First-principles data

r²SCAN predicts that Cu23Ag17 [P1] has a bulk modulus of 127 GPa. HSE predicts that CdBeS2 [Pna2_1] has a calculated band gap Eg of 3.6 eV. PBE0 predicts that Zn8Ge8Te8SO47 [P1] has a calculated band gap Eg of 3.5 eV. r²SCAN gives NbNi4 [Imma] an elastic shear modulus of 73 GPa and a modulus of elasticity in tension of 199 GPa. LDA gives ScB4 [P4/mbm] a formation energy of -0.5 eV atom⁻¹. r2SCAN+U, at the ground state's structure predicts that double perovskite Ba2LuSbO6 has an estimated depth of the Ce³⁺ 5d level below the conduction band edge of -0.63 eV. r2SCAN+D4 gives the AgHgBr3 (10-2) surface [P2_1/m] (remark: perhaps lowered by a distortion) a surface energy of 0.2 J m-2. r²SCAN predicts that the (001) surface of Ti4N5 [I4/m] has an electron work function of 3.9 eV. GGA-PBEsol gives Ti2VIn [P4/mmm] a mass density of 6.55 g/cc, an E_hull (compound itself excluded from the hull) of -6 meV/atom and a total density of states (TDOS) at EF of 0.95 per eV per atom. r2SCAN+rVV10 predicts that the (100) surface of Ga2TeSe2 [I41md] has a surface energy of 0.6 J m-2. r²SCAN gives IrBe15Sn16As32 [P1] a magnetic moment of 0.0 μB/atom. HSE predicts that AlTeI [Pnma] has a calculated minimum vertical gap between the valence and conduction bands of 3.08 eV, a calculated SOC-corrected band gap of 2.86 eV, a mass density of 3.92 g/cc and an E_hull (compound itself excluded from the hull) of -21 meV/atom. HSE predicts that Y2Ge2O7 [C2/m] has a calculated minimum vertical gap between the valence and conduction bands of 5.90 eV. HSE predicts that Ca2AlO3Cl [P4/nmm] has a calculated minimum vertical gap between the valence and conduction bands of 6.61 eV, a mass density of 3.16 g/cc and an E_hull (compound itself excluded from the hull) of 24 meV/atom. HSE gives Mg3PON3 [Pmn2_1] a calculated band gap Eg of 4.4 eV. r²SCAN gives SrHf15Si16 [Cm] a magnetic moment of 0.0 μB/atom. r²SCAN gives a dilute Zr solute in eta-Hf3N2 [R-3m] a solution enthalpy ΔH_sol of zirconium of -0.40 eV, a zirconium solution energy E_sol at saturation of -0.01 eV and a volume change per Zr solute atom of 0.9 Å3. r²SCAN gives Hf2Se [P6_3/mmc] a formation energy of -0.9 eV atom⁻¹. HSE predicts that Ba3ZnO4 [I4/mcm] has a calculated minimum vertical gap between the valence and conduction bands of 2.41 eV and a calculated SOC-corrected band gap of 2.32 eV. r²SCAN gives a v_Ca⁰ center in Ca3Pd6Sn5 [Pmmn] a change in total supercell magnetisation on introducing a vacancy of 0.00 Bohr magnetons. RPBE gives the ThHg2 (10-12) surface [P6_3/mmc] (remark: on (10−12), N next to Th, H to Hg and Th) an activation barrier Ea for dissociating gaseous NH3 on the surface, calculated with the RPBE functional of 0.15 eV, a RPBE activation energy for NH3* dissociation of 0.90 eV, a transition-state energy ETS for dissociative adsorption of NH3 with the RPBE functional of 0.147 eV and a RPBE energy of NH3 fragments coadsorbed on neighboring sites of -0.74 eV. r²SCAN gives BaBe2Si2O7 [Pmn2_1] a mass density of 4.01 g/cc, an E_hull (compound itself excluded from the hull) of -39 meV/atom and a cohesion energy of 6.40 eV atom⁻¹. As measured, BaBe2Si2O7 (barylite, Pna21) has a density of 4.038 g/cm³ (calculated from X-ray cell). r2SCAN+rVV10 gives Y6Ni2Cu [P-62m] a formation energy of -0.2 eV atom⁻¹. r²SCAN predicts that Ac2O3 [P-3m1] has an Eb (hydrogenic donor) of 10.3 meV, an aB* of a hydrogen-like donor of 28.9 Å and a total (electronic + ionic) dielectric constant ε0 for screening of a point charge of 24.1. r2SCAN+rVV10 gives HgCd3Te4 [P-4m2] an atomic volume of 35 Å³ per atom. r2SCAN+rVV10 predicts that TbO(NO3) [Aem2] has a formation energy of -1.9 eV atom⁻¹. HSE gives Ba3In2(PO4)4 [P21/c] a calculated band gap Eg of 5.9 eV. r²SCAN predicts that BaSnO2 [P21/c] has a magnetic moment of 0.0 μB/atom. r2SCAN+rVV10 predicts that the tetragonal W5Si3 (111) surface has an electron work function of 4.6 eV. LDA predicts that CaHf(BO3)2 [R-3] has a mass density of 5.18 g/cc and an E_hull (compound itself excluded from the hull) of 40 meV/atom. HSE predicts that Na2Sn2Se3 [P21/c] has a calculated band gap Eg of 1.8 eV. r²SCAN predicts that the LaAuGe (20-23) surface [P6_3mc] has a surface energy of 1.1 J m-2.